Crystal  System  Theory  Remark  Result
first transition state in the aqueous cleavage of the Ge-O bond of GeH2(GeH3)-OH (a cluster model of germanium) by HF with H3O⁺  3 further explicit waters, etchant at 1 mol/L, its parts already together, associative path; at this point: Ge-F forms and H transfer  B3LYP-D4/C-PCM  -  Ge-O distance (bond to the leaving group) 2.031 Å; magnitude of the imaginary frequency 150 cm-1; Ge-F distance (forming bond) 2.293 Å; angle between the forming bond and the bond to the leaving group 173 degrees
SiOCH, modeled as methylated amorphous SiO₂ with 2.8 Si-CH₃ and 1.4 OH per nm²  reaction O-H* + Si(nBu)(OH)3 → O-Si(nBu)(OH)2* + H2O (Si(nBu)(OH)3 = butyltrihydroxysilane), 1.45 nm² cell  HSE06-D3(BJ)//r²SCAN+rVV10  r2SCAN+rVV10 missed its lab check on barriers; one patch of a glass that a learned potential made; the slab may have a lower form  activation barrier (from the adsorbed state) 1.48 eV; transition-state energy (relative to the separated reactants) 0.25 eV
the gas-phase reaction SnCl4(SMe2) → SnCl4 + Me2S  -  ωB97M-V//PBE0-D3(BJ)  not checked against measurements  bond dissociation enthalpy at 298 K 46.2 kJ/mol; Gibbs energy of reaction at 298 K and 1 bar 1 kJ/mol; Gibbs energy of reaction at 500 K and 1 bar -31 kJ/mol; Gibbs energy of reaction at 700 K and 1 bar -62 kJ/mol
short-circuited Pt(001)/PbTiO₃(001)/Pt(001) capacitor with a tetragonal P4mm film  17 cation planes thick, ending in PbO, fcc Pt strained to fit the film, abrupt single-domain model, with Ca in place of all the outermost cations at its top interface, polarized away from the top interface  HSE06 band edges on the r²SCAN+rVV10 line-up  this method missed its lab check  electron barrier (interface that the polarization points away from) 2.06 eV; electron barrier (interface that the polarization points toward) 1.48 eV; hole barrier (interface that the polarization points away from) 0.85 eV; hole barrier (interface that the polarization points toward) 1.42 eV
bare W(110) slab  reaction Hf(OtBu)4 → C16H35HfO4* + H* (by C-H scission; Hf(OtBu)4 = tetrakis(tert-butoxo)hafnium) at a full inhibitor layer of ethanol (bound by EtOH → C2H5O* + ½ H2; 6.7 per nm²), 1.48 nm² cell, gas at 10 Pa  transition-state theory on rev-vdW-DF2//r²SCAN+rVV10  not checked against measurements; an unconfirmed saddle; with estimated vibrations  Arrhenius activation energy of the reaction from the adsorbed state (250 °C) 2.60 eV; log10 of the rate constant of the reaction from the adsorbed state in s⁻¹ (250 °C) -15.3; log10 of the reaction probability per collision (250 °C) -30.6
self-trapped holes (a peroxide at charge +2) in amorphous In-Ga oxide (In:Ga = 3:1)  on atoms within a few Å of an O site at the top of the valence band, originally bonded to Ga at 2.03 Å, In at 2.08 Å, In at 2.08 Å  HISS  a learned potential made the glass; not checked against measurements, and a related check on crystals missed; a single hole may be bound too weakly; one site in one model  effective correlation energy U -0.70 eV
aqueous conversion of [Zn(H3SiO4)2(H2O)3] (trigonal bipyramidal, singlet, ligand bound by 2 O, protonated at O ×6) to [Zn(H3SiO4)2(H2O)2] (tetrahedral, singlet, ligand bound by 2 O, protonated at O ×6)  balanced by liquid water; ligand, in any protonation state: silicate  PBE0-D3(BJ)/SMD//B3LYP-D4 with no outer waters  not checked against measurements  standard Gibbs energy change at 25 °C -2.4 kJ/mol
heterobilayer with MoS₂ on top of polar CuBiP₂S₆  2×2 on 1×1 cells, the polar layer strained to fit, the polar layer's dipole away from MoS2, which lies on its side without the Cu  optB86b-vdW  not checked against measurements  interlayer binding energy 19.82 meV/Å²; interlayer spacing between the facing atomic planes 3.240 Å; electrostatic potential step (vacuum above minus below) -0.342 V